Simulation summary

r²SCAN run on Rh3Sn2 (space group #187) finished: volume = 17.9 Å³ per atom